* CsKH2Cl4 (space group I422): DFT-LDA c13 14.35 GPa, c33 26.03 GPa, c44 6.29 GPa, isotropic Poisson ratio (VRH) 0.364
* Cs4BeSb2 (space group R-3m): DFT (PBEsol) c13 5.30 GPa, c33 29.14 GPa, c44 3.54 GPa, isotropic Poisson ratio (VRH) 0.318, longitudinal wave velocity of the polycrystalline aggregate 2.175 km/s, polycrystalline shear wave velocity 1.124 km/s
* HfRh2Ga (space group I4/mmm, #139): DFT (PBEsol) c13 178.7 GPa, c33 279.9 GPa, c44 94.25 GPa, ħω_p (directional average) 4.912 eV, ħω_p,c 8.064 eV, direction-averaged resistivity scaling figure of merit (ρ0λ) 15.36 10⁻¹⁶ Ω m²
* GeSi9 (space group I-4): DFT (PBEsol) c13 60.57 GPa, c33 153.1 GPa, c44 73.14 GPa, isotropic Poisson ratio (VRH) 0.228, empirically predicted hardness HV 9.187 GPa, longitudinal wave velocity of the polycrystalline aggregate 8.050 km/s
* Mg2CdZn2O5 (space group I-4m2, #119): HSE06 hybrid DFT c13 115.2 GPa, c33 153.0 GPa, c44 62.29 GPa, isotropic Poisson ratio (VRH) 0.356, longitudinal wave velocity of the polycrystalline aggregate 6.121 km/s, polycrystalline shear wave velocity 2.890 km/s
* TaNiP (space group P-6m2): DFT (PBEsol) c13 163.0 GPa, c33 318.6 GPa, c44 153.1 GPa, ħω_p,c 1.853 eV, direction-averaged resistivity scaling figure of merit (ρ0λ) 55.37 10⁻¹⁶ Ω m², ρ0λ within the basal plane 55.30 10⁻¹⁶ Ω m²
* Zr2GaC (space group R-3m, #166): DFT (PBEsol) c13 75.56 GPa, c33 214.9 GPa, c44 78.92 GPa, ħω_p (directional average) 4.082 eV, Drude plasma frequency for light polarized in the basal plane 4.631 eV, ħω_p,c 2.665 eV
* BaMnAs (space group P4/nmm, #129): HSE06 hybrid DFT (remark: doubtful: it relaxed to a cell whose proportions differ from the given one's by over 8%) c13 9.89 GPa, c33 25.38 GPa, c44 6.83 GPa, maximum site-projected spin moment 4.393 Bohr magnetons, isotropic Poisson ratio (VRH) 0.238